Calculations on ScPdSi (Pnma) with DFT (r2SCAN) yield a net magnetic moment of 0.00 μB per atom.

Calculations on TaON (R3̄m) with r2SCAN+D4 yield a net magnetic moment of 0.00 μB per atom.

Calculations on GeO₂ (Pnma) with DFT (r2SCAN) yield a net magnetic moment of 0.00 μB per atom.

With DFT (r2SCAN), we obtain for LaPdGa₂ (Cmcm) a net magnetic moment of 0.00 μB per atom.

With DFT (r2SCAN), we obtain for Sr2WO5 (Pnma) a net magnetic moment of 0.00 μB per atom.

With optB86b-vdW, we obtain for Pb₂HgO₂Cl₂ (C2/m) a net magnetic moment of 0.00 μB per atom.

Calculations on CsK₃F₄ (Pm3̄m) with DFT (r2SCAN) yield a net magnetic moment of 0.00 μB per atom.

With r2SCAN+rVV10, we obtain for Cs₂Zn₈O₉ (R3̄m) a net magnetic moment of 0.00 μB per atom.

With r2SCAN+U, we obtain for CeAc₂O₄S (R3̄m) a net magnetic moment of 0.00 μB per atom.

Calculations on BaPdAl (I41md) with DFT (r2SCAN) yield a net magnetic moment of 0.00 μB per atom.

With DFT (r2SCAN), we obtain for Ca₃Zr₂Nb₂N₈ (C2) a net magnetic moment of 0.00 μB per atom.

Calculations on double perovskite Ba₂ZnMoO₆ with DFT (r2SCAN) yield a net magnetic moment of 0.00 μB per atom.

Calculations on CaCeBi₂O₆ (P2/m) with DFT (r2SCAN) yield a net magnetic moment of 0.00 μB per atom.

Calculations on HfIrPt (Pnma) with DFT (r2SCAN) yield a net magnetic moment of 0.00 μB per atom.

Calculations on LiYSn (F4̄3m) with DFT-PBE yield a net magnetic moment of 0.00 μB per atom.

Calculations on CsN₃ (Pnma) with r2SCAN+rVV10 yield a net magnetic moment of 0.00 μB per atom.

Calculations on NiCuAl₂ (Fm3̄m) with DFT-PBE yield a net magnetic moment of 0.00 μB per atom.

Calculations on La2SF4 (R-3m) with DFT (r2SCAN) yield a net magnetic moment of 0.00 μB per atom.

With r2SCAN+rVV10, we obtain for KLaGeSe₄ (P2₁) a net magnetic moment of 0.00 μB per atom.

Calculations on CsRbF₂ (P4/mmm) with BEEF-vdW yield a net magnetic moment of 0.00 μB per atom.

With DFT (r2SCAN), we obtain for Pr2ScPt2 (Immm) (remark: 4f moments left out) a net magnetic moment of 0.00 μB per atom.

Calculations on Ga2Al3Ge3Te4 (Pmn21) with optB86b-vdW yield a net magnetic moment of 0.00 μB per atom.

Calculations on EuScSb (I4/mmm) with r2SCAN+rVV10 yield a net magnetic moment of 2.69 μB per atom.

With DFT-PBE, we obtain for Ni₅S₈ (R3̄m) a net magnetic moment of 0.00 μB per atom.